* diffusion of the pair of substitutional O and a vacancy on N sites along the Σ13 (31-40) twin boundary in WC-type TaN: RPBE (remark: not checked against measurements) segregation energy of the defect from the TaN lattice interior (negative = trapped at the boundary) -3.60 eV